DFT results

When Ba(ClO₃)₂·H₂O [C2/c, No. 15] is calculated with DFT-r2SCAN, the EFG V_zz (Ba) is -5.36 ×10²¹ V/m², the electric field gradient asymmetry η at the barium nucleus is 0.77, the Ba quadrupolar coupling magnitude is 30.6 MHz, the maximum barium nuclear quadrupole resonance (NQR) frequency is 16.7 MHz, the EFG V_zz (H) is 4.00 ×10²¹ V/m² and the electric field gradient asymmetry η at the hydrogen nucleus is 0.13.

We ran r2SCAN+U on Ga1 Mn2 O4 [P4₁22, No. 91] and found that its DOS effective mass m_d* of the conduction band is 4.1 m_0, its electron effective density of states (Nc) at 300 K is 2.1e+20 cm^-3, its energy of the next same-spin conduction band above the lowest conduction band is 0.00 eV, its effective mass of a hole (m*_h) is 17 m_0, its m*_DOS,h is 20 m_0 and its N_V (300 K) is 2.2e+21 cm^-3.